Calculations on Re2SSe3 in P-6m2 with PBE+D3(BJ) yield a softest optical mode frequency at q = 0 (negative if unstable) of 17.47 cm-1.

Calculations on AlBN2 in Cm ((100) in-plane biaxial strain of -0.8%) with PET-MAD-S 1.6 (machine-learned potential) yield a strain energy per atom of 2.253 meV per atom and an average in-plane stress (tensile positive) of -5.108 GPa.

With LDA, we obtain for Al3GaSb2As2 in Cmm2 a reciprocal of the direction-averaged inverse hole effective mass of 0.179 m₀.

Calculations on CdHg3Te4 in P-4m2 (strained +4.5% in shear between [100] and [001]) with PBEsol yield a ⟨dNN⟩ of 2.809 Å, a d_min(Cd–first shell) of 2.802 Å and a longest center-to-vertex distance in the Cd coordination polyhedron of 2.824 Å.

With RPBE, we obtain for Pb4ZrO6 in R-3c (remark: doubtful: it includes the strain energy of another functional's geometry) a formation energy from the elements of -1.38 eV atom⁻¹.

Calculations on ZrWMo2Se2Te6 in Pm (at 8 GPa) with r2SCAN+rVV10 yield a DOS near EF (about ±0.4 eV) of 0.369 states/eV per atom.

Calculations on ZnHgTe2 in P4/mmm with PBEsol yield a mean atomic volume of 25.1 Å3/atom.

With PBEsol, we obtain for LiCoPO4 in I-4 a lattice parameter a of 4.750 Å, a unit-cell edge length c of 7.321 Å, a volumetric mass density of 3.233 g/cm³ and a ⟨dNN⟩ of 1.672 Å.

Calculations on rock-salt MgTe ((001) in-plane biaxial strain of +1.5%) with PBE yield a strain energy per atom of 3.704 meV per atom and an average in-plane stress (tensile positive) of 1.387 GPa.

With PET-MAD-S 1.6 (machine-learned potential), we obtain for K2FCl in P4/mmm a softest optical mode frequency at q = 0 (negative if unstable) of -67.84 cm-1.

Calculations on C2Ge3Si7 in Cm with PBEsol yield a calculated band gap of 0.00 eV.

With PBE, we obtain for HgHfNSb in P3m1 a volumetric mass density of 8.374 g/cm³ and a ⟨dNN⟩ of 2.293 Å.